Calculated properties

When a Ge-on-La substitution (Ge$_{\mathrm{La}}$) in hexagonal La$_{2}$O$_{3}$ (space group P$\bar{3}$m1, trigonal) (charge +1, atom: O with 1 Ge at 1.78 Å and 3 La at 2.59 to 2.80 Å, 1.8 Å from the defect) is calculated with r²SCAN, the net Bader charge on O in the ground state is -1.34 e and the change in O Bader charge relative to the perfect crystal is 0.03 e.
When MoO$_{2}$Br$_{2}$ + SiH$_{4}$ → MoO$_{2}$(SiH$_{3}$)Br + HBr (silylation, gas phase) is calculated with ωB97M-V//ωB97X-D3(BJ), the Eckart tunneling coefficient of the highest-lying transition state at 100 °C is 1.1, the Eckart tunneling coefficient of the highest-lying transition state at 200 °C is 1.1, the Eckart tunneling coefficient of the highest-lying transition state at 300 °C is 1.1 and the Eckart tunneling coefficient of the highest-lying transition state at 400 °C is 1.
We ran r²SCAN-D4//ωB97X-D3(BJ) on the dissociation of SnH$_{2}$Br into SnHBr and H in the gas phase (remark: not checked against measurements) and found that its 0 K bond dissociation energy is 1.69 eV.
We ran transition-state theory on r²SCAN+rVV10 on bis(ethylcyclopentadienyl)ruthenium adsorbed on a full inhibitor layer of aniline (bound by aniline + OH* → C6H6N* + H2O; 4.2 per nm²), less one molecule per cell, on non-crystalline HfO$_{2}$ with 6.7 surface OH groups per square nanometer (1.19 nm² surface unit cell, gas-phase pressure of 10 Pa) (remark: not checked against measurements; one patch of a glass that a learned potential made; with estimated vibrations) and found that its base-10 logarithm of the equilibrium fractional coverage of the intact adsorbate at 250 °C, without reactions is -7.6.
When a neutral Zn atom interacting with a neutral Ag atom in vacuum (lowest state found, head-on (180° c.m. scattering), c.m. energies) is calculated with scalar-relativistic MP2 (remark: not checked against measurements), the distance of closest approach at 1 eV is 1.967 Å, the distance of closest approach at 3 eV is 1.814 Å, the distance of closest approach at 10 eV is 1.591 Å, the distance of closest approach at 30 eV is 1.361 Å and the distance of closest approach at 100 eV is 1.101 Å.
We ran rev-vdW-DF2 on an adlayer of atomic O on Cu(111) (0.9 nm² cell) and found that its E$_{f}$ per adsorbate at 1.1 nm⁻² (average, referenced to O$_{2}$(g)) is -1.75 eV and its E$_{f}$ per adsorbate at 4.4 nm⁻² (average, referenced to O$_{2}$(g)) is -1.76 eV.
We ran r²SCAN+rVV10 on the reaction Ge2H6(g) → GeH3* + GeH3* (dissociative adsorption) at the two atoms of one dimer (bare Si and bare Si) on H-passivated Si(001)-2×1, except at the reaction site, with a single C atom in the closest non-bonded top-layer site of the same type (lateral cell area of 2.36 nm²) (remark: other bonds change too; the product isn't quite the equation's) and found that its ΔE$_{ZPE}$ of the product state, referenced to the separated reactants is -0.02 eV.
We ran rev-vdW-DF2 on the SiF adlayer on the Si-terminated C54 TiSi$_{2}$(111) surface (lateral cell area: 1.36 nm²) (remark: not checked against measurements; the surface itself rearranges; at best metastable in rev-vdW-DF2) and found that its E$_{f}$/adsorbate (mean) at 13.2 per nm², gas references HF, SiH$_{4}$ and H$_{2}$ is -1.08 eV.
When a Pt atom (in C8H13Pt; bonded to 7 C, and to 2 Ru of the surface) of the adsorbed product of the step Pt(MeCp)Me3 → Pt(MeCp)Me2* + Me* on Ru(0001)-p(2×2)-O (θ = 1/4, hcp sites) (coverage 0.99 × 10¹⁴ cm⁻²) is calculated with r²SCAN ΔSCF on r²SCAN+rVV10 geometries (remark: its lab check passed, but had no case like this; its calibration, in a metal, may not carry over; the product may have lower forms; less sure for a transition metal in a compound), the Pt 4f7/2 binding energy (referenced to the Fermi level, calibrated to one measured line) is 72.72 eV.
When the product complex of the gas-phase reaction Si(OCH3)3(CH2CH2CH3) + Si(NH2)4 → Si(NH2)3(NHSi(OCH3)2(CH2CH2CH3)) + CH3OH (singlet; second reactant: a molecular model of an amino group; surface modeled: silicon nitride) is calculated with r²SCAN-D4//ωB97X-D3(BJ) (remark: not checked against measurements), the 298 K enthalpy referenced to the isolated reactants is -3.5 kJ mol⁻¹.
When isolated Ru atom on a suspended pristine 1T-HfSe$_{2}$ monolayer is calculated with RPBE on r²SCAN+rVV10 geometries (remark: not checked against measurements; assumes that the spin changes freely), the penetration barrier through the sheet from the landing site is 1.51 eV.
We ran r²SCAN+rVV10 on a shorted capacitor of polar (Pca21) Hf0.5Zr0.5O2 (001) between RuAl(110) electrodes (8 cation planes thick, ordered alloy, CsCl-type RuAl strained to fit the film, abrupt single-domain model, polarization counted from cubic fluorite, polarized from bottom to top, with one O moved from the film's outermost layer into the electrode at the top interface, one per 79 Å², neutral cell, planes counted from the interface that the polarization points away from) (remark: not checked against measurements) and found that its electronic density of states D(E$_{F}$) in cation layer 1 is 0.072 per eV per cation, its electronic density of states D(E$_{F}$) in cation layer 2 is 0.0035 per eV per cation, its electronic density of states D(E$_{F}$) in cation layer 3 is 0.00028 per eV per cation, its electronic density of states D(E$_{F}$) in cation layer 4 is 2.2e-05 per eV per cation, its electronic density of states D(E$_{F}$) in cation layer 5 is 3.3e-05 per eV per cation and its electronic density of states D(E$_{F}$) in cation layer 6 is 0.00046 per eV per cation.
We ran PBEsol on rescaled r²SCAN geometries on a suspended (110)-oriented film, 1.75 nm in thickness, of Au (space group Fm$\bar{3}$m, cubic) (12 ML thick) and found that its N(E$_{F}$) is 0.311 states/(eV atom).
When ZrO$_{2}$ in the polar orthorhombic Pca2₁ phase with Y on 6.25% of the cation sublattice, layered by filling adjacent cation planes ⊥ b in turn, and charge-compensating vacancies on 1.56% of O sites (fully relaxed Zr$_{30}$Y$_{2}$O$_{63}$ supercell, single-domain, x_1 along the long axis and x_3 along P, with P referenced to fluorite) is calculated with GGA-PBEsol (remark: not checked against measurements), the d$_{33}$ is -2.9 pm/V, the d$_{31}$ is -1.4 pm/V, the d$_{32}$ is -3.6 pm/V, the d$_{15}$ is -2.9 pm/V, the d$_{24}$ is 9.9 pm/V and the effective piezoelectric coefficient d33,f of a clamped film along c is -4.51 pm/V.
When a vacancy of Si in Si2N2O (space group Cmc21) (charge -1, spin 1/2, about C1 symmetry, nucleus: Si with 1 O at 1.63 Å and 3 N at 1.71 to 1.74 Å, 1.71 Å from the atom with the most spin, the higher in isotropic coupling's size of 2 such) is calculated with DD-PBE0 on HSE06 geometries (remark: this charge is never the stable one), the spin density integrated over the atom's Voronoi cell is 0.005 electrons.
When gaseous GaMe(NiPr2) (name: (diisopropylamido)(methyl)gallium) is calculated with ωB97M-V//ωB97X-D3(BJ) (remark: not checked against measurements), the IP_vert is 6.99 eV, the AIE is 5.42 eV, the electron affinity at the fixed neutral geometry is 0.74 eV, the adiabatic EA is 1.29 eV and the vertical detachment energy of the anion is 1.59 eV.
When the reaction N-H* + N-Hf(NH2)3* → (N)2Hf(NH2)2* + NH3 (condensation; following N-H* + HfCl4 → N-HfCl3* + HCl and then N-HfCl3* + NH3 → N-HfCl2(NH2)* + HCl and then N-HfCl2(NH2)* + NH3 → N-HfCl(NH2)2* + HCl and then N-HfCl(NH2)2* + NH3 → N-Hf(NH2)3* + HCl; the grafted Hf is bonded to one NH and one NH2 of the surface) on AlN(10$\bar{1}$0) surface with every top-layer Al capped by one NH$_{2}$ and every top-layer N capped by one H (lateral cell area of 0.93 nm²) is calculated with r²SCAN+rVV10 (remark: not checked against measurements), the E$_{a}$ is 0.49 eV, the E$_{a}$,rev (from adsorbed products) is 0.25 eV and the overall kinetic barrier for reaction and desorption (largest cumulative climb between any state and a later one) is 1.50 eV.
When an O atom (bonded to 1 In and 3 Zn; 2.60 Å from the defect) at an O vacancy holding one H (charge +1; as H on metal; the missing O was bonded to 1 In, 2 Ga and 1 Zn; nearest metals Ga at 1.8 Å, Ga at 2.1 Å, In at 2.2 Å, Zn at 2.4 Å and Zn at 3.6 Å) in amorphous 1:2:1 indium-gallium-zinc oxide is calculated with r²SCAN (remark: such values missed their lab check; a learned potential made the glass; the sign means little, as η is near 1), the nuclear quadrupole coupling constant C_Q of ¹⁷O is -0.79 MHz and the quadrupolar asymmetry parameter η$_{Q}$ is 0.93.
We ran optB86b-vdW on a 5-layer stack of BN in Ab Ca Ab Ba Ab stacking (bottom-up stacking notation, uppercase anions) (remark: not checked against measurements) and found that its lattice constant (fixed at the monolayer value) is 2.510 Å, its interlayer binding energy E$_{b}$ per interface is 25.45 meV Å⁻², its Δφ (electrostatic potential in vacuum, above minus below) is 4.2 mV and its 2D polarization P$_{z}$ (+z upward, normal to the layers) is 0.037 pC/m.
When the etch step (*O)2SiF2 + PF3(g) → (*O)SiF3 + *OPF2 (PF3 breaking the Si-O back bond; once the site has reacted with 1 HF) on hydroxylated α-cristobalite SiO$_{2}$(101) (4.9 OH/nm², single silanols) (1.63 nm² slab model) is calculated with transition-state theory on HSE06-D3(BJ)//r²SCAN+rVV10 (remark: r2SCAN+rVV10 missed its lab check on barriers), the log10(r/s⁻¹) for barrier crossing per vacant site from the gas at 1 Torr and 25 °C is -31.0, the log10(r/s⁻¹) for barrier crossing per vacant site from the gas at 1 Torr and 250 °C is -17.7, the log10(r/s⁻¹) for barrier crossing per vacant site from the gas at 1 Torr and 600 °C is -10.4, the log10 of the forward rate constant (s⁻¹) at 25 °C, starting from the adsorbed reactant is -24.8, the log10 of the forward rate constant (s⁻¹) at 250 °C, starting from the adsorbed reactant is -9.8 and the log10 of the forward rate constant (s⁻¹) at 600 °C, starting from the adsorbed reactant is -1.7.
When rutile-phase TiO$_{2}$ containing 2 Al in place of Ti and 1 vacant O site per 16 formula units (lowest-energy configuration found, (110) film epitaxially strained to SnO$_{2}$, space group P1, ideal rutile axes with a ≤ b, single domain at 0 K and constant strain) is calculated with GGA-PBEsol (remark: the same calculation in r2SCAN+rVV10 missed its lab check; the rutile cell can't hold a distortion that may lower it; for one orientation of the dopants; the cell is polar, so this may be a frozen ferroelectric's response; undoped rutile TiO2 comes out much too soft), the lowest principal value of the static dielectric constant κ is 37.0, the middle eigenvalue of the static dielectric tensor is 44.0 and the maximum static dielectric eigenvalue ε$_{max}$ is 84.0.
We ran r²SCAN + T-matrix and Boltzmann transport on an In-on-Al substitution (In$_{\mathrm{Al}}$) in AlAs (neutral, defect concentration 1 × 10²⁰ cm⁻³) (remark: this method missed its lab check) and found that its average rate of phonon scattering by defects at 0.5 THz from bond-stiffness changes alone is 0.0011 ns⁻¹, its average rate of phonon scattering by defects at 1 THz from bond-stiffness changes alone is 0.022 ns⁻¹, its average rate of phonon scattering by defects at 1.5 THz from bond-stiffness changes alone is 0.20 ns⁻¹, its average rate of phonon scattering by defects at 2 THz from bond-stiffness changes alone is 1.8 ns⁻¹, its average rate of phonon scattering by defects at 3 THz from bond-stiffness changes alone is 29 ns⁻¹ and its average rate of phonon scattering by defects at 4 THz from bond-stiffness changes alone is 12 ns⁻¹.
When an In atom (with a share of the trapped electrons; neighbours O at 2.15, 2.15 and 2.22 Å; nearest metal Zn at 2.67 Å; 3.53 Å from the defect) at interstitial H (charge -1; as a hydroxyl; nearest metals Zn at 2.4 Å, In at 2.5 Å, Zn at 2.5 Å, Zn at 2.9 Å and Ga at 3.1 Å) in low-density amorphous InGaZnO$_{4}$ (4.75 g/cm³) is calculated with r²SCAN ΔSCF (remark: not checked against measurements; a learned potential made the glass; metals trap two of the electrons, and in HSE06 such forms are almost never as stable as charge +1; without the cell's charged background, about 0.2 eV higher per unit of positive charge), the XPS chemical shift ΔE$_{b}$ of the In 3d level relative to its mean in the defect-free film is -0.27 eV.
We ran rev-vdW-DF2 on an ordered monolayer of the carboxylic acid C9H18O2 (R-COOH → RCOO* + ½ H2, R = octyl) on bare W(110) (3.54 molecules per nm², 1 per cell) (remark: this kind of calculation missed its lab check; a carboxylate has bent over, and binds through its carbon too) and found that its d$_{SAM}$ (top uncoated-surface atom to top adsorbate atom, excl. H) is 8.3 Å.